{"formula": "amorphous InGaZnO4", "case": "O atom (neighbours Ga at 1.96 Å (which has 5 O), Zn at 1.96 Å (4 O), Ga at 2.02 Å (5 O), Zn at 2.09 Å (5 O)), defect-free, quenched sample 6, 1 eV broadening, energy scale calibrated to ZnO's measured peak", "xc": "r2SCAN with half a core hole", "remark": "not checked against measurements; a learned potential made the glass", "peak cross-section of the O K-edge absorption (1st of 3 peaks) [Mb]": 1.23, "peak cross-section of the O K-edge absorption (2nd of 3 peaks) [Mb]": 1.02, "peak cross-section of the O K-edge absorption (3rd of 3 peaks) [Mb]": 0.44}